Calculated properties

compound; space group; theory; result
V3Al; Pm-3n; r²SCAN; "absorption of a small sphere in water (400 to 700 nm) 11 μm²/μm³; absorption of a small sphere in water (700 to 1350 nm) 4.2 μm²/μm³"
LaGa4; I4/mmm; r²SCAN; "plasma frequency 5.12 eV; rms Fermi velocity 8.31 ×10⁵ m/s; resistivity times mean free path 17.0 ×10⁻¹⁶ Ω m²; lowest plasma frequency 2.93 eV; highest plasma frequency 5.92 eV; resistivity times mean free path along best axis 13.2 ×10⁻¹⁶ Ω m²"
Y2Cu2SnSi; P-6m2; r²SCAN; "absorption of a small sphere in water (400 to 700 nm) 21 μm²/μm³; absorption of a small sphere in water (700 to 1350 nm) 4.3 μm²/μm³"
Sr₂CaAl; P4mm, no. 99; r²SCAN; magnetic moment 0.00 μB/atom